With DFT-LDA, we obtain for CoAg (P-6m2) (-2.4% uniaxial strain along [11-20]) a volume of 13.2 Å^3/atom. With PET-OMAD-S+D3(BJ) (machine-learned potential), we obtain for KNaPt4Se3S3 (Cm, no. 8) ((001) plane strained biaxially by -0.8%) a strain energy of 0.762 meV/atom and an average in-plane stress (σ<sub>xx</sub> + σ<sub>yy</sub>)/2 (tensile > 0) of -0.739 GPa. Calculations on Na2CO3 (C2/m) with HSE06@PBE yield a computed E<sub>gap</sub> of 5.67 eV. Calculations on ordered Cd<sub>0.25</sub>Zn<sub>0.75</sub>Te (Pm) with DFT (PBEsol) yield an average distance from the Te site to its 4 nearest neighbors of 2.678 angstrom.